First-principles data

Within DFT (PBEsol), a neutral S-on-Hg antisite in CdHgSSe (Pmm2) (32-atom cell, from the pure elements) is found to have an energy of formation of 2.0 eV.
The point defect V_Si⁰ (next to 5 Si, 3 Ta and 2 W) in TaW₂Si₆ (C2/m) (27-atom supercell, referenced to the pure elements) was studied in MACE-MPA-0 (machine-learned potential), where its energy of formation equals 2.0 eV.
The point defect V_Ni⁰ in Ti₂MoNi (Fm3̄m) (32-atom supercell, referenced to the pure elements) was studied in MACE-MPA-0 (machine-learned potential), where its energy of formation equals 2.7 eV.
Within MACE-MPA-0 (machine-learned potential), the point defect V_W⁰ (site 1 of 2) in WMoN₂ (P3m1) (32-atom supercell, referenced to the pure elements) is found to have an energy of formation of -0.1 eV.
The point defect V_Se⁰ (next to 3 In) in InGa₃Se₂S₂ (P3m1) (32-atom supercell, referenced to the pure elements) was studied in MACE-MPA-0+D3(BJ) (machine-learned potential), where its energy of formation equals 1.5 eV.
A neutral Mg interstitial in MgCdSn2O6 (R3) (40-atom cell, from the pure elements) was studied in MACE-MPA-0 (machine-learned potential), where its energy of formation equals -0.7 eV.
The point defect P_In⁰ (site 2 of 3) in In₃AlN₃P (Pm) (32-atom supercell, referenced to the pure elements) was studied in DFT (LDA) (remark: doubtful: it includes the strain energy of another functional's geometry), where its energy of formation equals -0.7 eV.
Within RPBE, the point defect V_La⁰ in LaIrGe₃ (I4mm) (25-atom supercell, referenced to the pure elements) (remark: doubtful: it includes the strain energy of another functional's geometry) is found to have an energy of formation of 3.7 eV.
A neutral N vacancy (site 2 of 2) in Zr2CN (P4/mmm) (48-atom cell, from the pure elements) was studied in DFT (r2SCAN) (remark: doubtful: it includes the strain energy of another functional's geometry), where its energy of formation equals 3.6 eV.
The point defect V_Sb⁰ in Li₃SbTe₄ (P4̄3m) (32-atom supercell, referenced to the pure elements) was studied in PBE+D3(BJ) (remark: doubtful: it includes the strain energy of another functional's geometry), where its energy of formation equals 0.9 eV.
The point defect V_Cu⁰ (site 2 of 2) in RhPtCu₆ (P6̄m2) (24-atom supercell, referenced to the pure elements) was studied in DFT (PBE) (remark: doubtful: it includes the strain energy of another functional's geometry), where its energy of formation equals 0.9 eV.
The point defect V_N⁰ in TaNbN₂ (Amm2) (+3% biaxial (112̄0) strain, 32-atom supercell, elemental reference states) was studied in DFT (PBEsol) (remark: doubtful: it includes the strain energy of another functional's geometry), where its energy of formation equals 3.7 eV.